1. trigonal MgAl2SiO6 in P-3m1, Ga_Mg defect, 1 in every 4 substituted: PBE+D3(BJ) substitution energy 3.19 eV